{"compound": "freestanding (010)-oriented HfO2 thin film 6 cation layers thick, cut from the ferroelectric orthorhombic Pca2_1 phase", "system": "polar c axis, coverage of 1 HCl per 26 Å² on each face", "method": "r2SCAN on r2SCAN+rVV10 geometries", "remark": "not checked against measurements", "E_surf (mean of both faces, relative to the crystal and free HCl at 0 K) [J/m2]": 0.8, "formation energy relative to monoclinic P21/c bulk and gas-phase HCl at 0 K [meV per cation]": 286.3, "bulk energy of the parent phase with respect to monoclinic P21/c bulk [meV per cation]": 61.7, "energy of adsorption on the initially bare film, per HCl (negative when energetically favoured) [eV]": -2.070}
{"compound": "a free-standing (010) film of 6 cation layers cut from polar orthorhombic (Pca21) Hf0.5Zr0.5O2", "system": "polar axis c, Hf and Zr in alternate planes, with 1 × (O replaced by NH) on each face per 27 Å² cell", "method": "HSE06 on r2SCAN+rVV10 geometries", "remark": "not checked against measurements", "E_surf (mean of both faces, relative to the crystal and free NH3 and H2O at 0 K) [J/m2]": 2.5, "formation energy relative to bulk monoclinic P21/c and gas-phase NH3 and H2O at 0 K [meV per cation]": 755.4, "bulk energy of the parent phase with respect to monoclinic P21/c bulk [meV per cation]": 66.5, "substitution energy relative to the clean slab, per O replaced by NH, with NH3 as reactant and H2O as by-product (negative if exothermic) [eV]": 1.102}
{"compound": "freestanding (101)-oriented tetragonal ZrO2 (P42/nmc) thin film with a thickness of 5 cation layers", "system": "Miller indices referred to a 3.6 × 3.6 × 5.2 Å cell, 3 NH3 adsorbed per 45 Å² surface cell on each side", "method": "r2SCAN+rVV10", "remark": "not checked against measurements; it may have no barrier to the lower form; only metastable", "E_surf (mean of both faces, relative to the crystal and free NH3 at 0 K) [J/m2]": 0.5, "formation energy relative to monoclinic P21/c bulk and gas-phase NH3 at 0 K [meV per cation]": 189.6, "energy of adsorption on the initially bare film, per NH3 (negative when energetically favoured) [eV]": -0.953, "energy relative to the most stable structure found for this film [meV per cation]": 3}
{"compound": "isolated slab of 8 cation layers cleaved from bulk α-Al2O3 (corundum, R-3c) along the (10-10) plane", "system": "indexed with a = 4.8 Å, b = 4.8 Å, c = 13.0 Å, no adsorbates", "method": "PBEsol on r2SCAN+rVV10 geometries", "remark": "not checked against measurements", "E_surf (mean of both faces) [J/m2]": 2.3, "energy relative to the bulk α (corundum, R-3c) phase [meV per cation]": 549.0, "magnitude of the vacuum-level step across the film [eV]": 0.00}